DFT results

α-quartz GeO2 (space group P3121), S on O's site, net spin 1 μB at charge +1 and 0 μB at charge 0
functional: DD-r2SCAN
remark: the same atoms are lower as another defect
transition level above valence band (+1/0): 2.74 eV
transition level below conduction band (+1/0): 5.09 eV

OZn, As substituting for O, net spin 1 μB at charge +2 and 2 μB at charge +1, in a metastable form at charge +2
functional: DD-r2SCAN
remark: one charge is never the lowest (negative U); a lower electronic state was found
transition level above valence band (+2/+1): 0.73 eV
transition level below conduction band (+2/+1): 2.62 eV

GaN, Ca substituting for Ga complexed with P substituting for N, net spin 0 μB at charge +3 and 1 μB at charge +2, in a metastable form at charge +3
functional: HSE06
remark: it has rearranged away from the named sites; one charge is never the lowest (negative U); the same atoms are lower as another defect
transition level above valence band (+3/+2): 0.14 eV
transition level below conduction band (+3/+2): 3.07 eV

Si, As substitutional complexed with a Pt substitutional, net spin 0 μB at charge +1 and 1 μB at charge 0
functional: HSE06
transition level above valence band (+1/0): 0.59 eV
transition level below conduction band (+1/0): 0.55 eV